First-principles data

[HISS] NiAs-type MgS (P63/mmc) (remark: doubtful: it includes the strain energy of another functional's geometry): energy relative to zinc blende = 10.00 meV atom⁻¹